Simulation summary

crystal  symmetry  observed  functional  result
MgSiTe₃  #12  -  vdW-DF3-opt2  total magnetic moment per atom 0.0 Bohr magnetons per atom
NiMoO(PO4)  C2/c  -  DFT-r2SCAN  total magnetic moment per atom 0.0 Bohr magnetons per atom
BiKF₄  #4  -  DFT-r2SCAN  mass per unit volume 5.76 g/cm^3; atomisation energy per atom 3.88 eV atom⁻¹
B1 cerium nitride  -  formation enthalpy = -331 kJ/mol (298 K)  the RPA on formation and cohesion (on PBEsol's orbitals)  energy of formation from the elements within the RPA -1.64 eV atom⁻¹
anticotunnite lithium oxide  -  -  AFQMC on cohesion (against r²SCAN)  AFQMC correction to the cohesive energy 0.07 eV atom⁻¹
ClO2F  P212121  -  r²SCAN+rVV10  mass per unit volume 2.42 g/cm^3; energy above the lowest-energy combination of other phases -5 meV per atom; atomisation energy per atom 2.29 eV atom⁻¹
Ac₃SbTe₃  #161  -  r²SCAN+rVV10  mass per unit volume 7.94 g/cm^3; energy above the lowest-energy combination of other phases -30 meV per atom; atomisation energy per atom 4.95 eV atom⁻¹
Li5Nd4LuSe2S8  P-1  -  DFT-r2SCAN  heat of formation -2.0 eV atom⁻¹
AlICl₆  #4  -  DFT-HSE06  calculated band gap Eg 3.4 eV
HfCuSi  Pnma  -  DFT-r2SCAN  shear modulus of elasticity 94.3 GPa; Young modulus 238 GPa
Sb2AsS2  C2/m  density = 5.21 g/cm³ (paakkonenite)  DFT-PBE  mass per unit volume 4.95 g/cm^3; energy above the lowest-energy combination of other phases 12 meV per atom; atomisation energy per atom 3.06 eV atom⁻¹
vacancy-ordered double perovskite rubidium hexabromostannate  -  -  DFT-HSE06  calculated minimum vertical gap between the valence and conduction bands 2.22 eV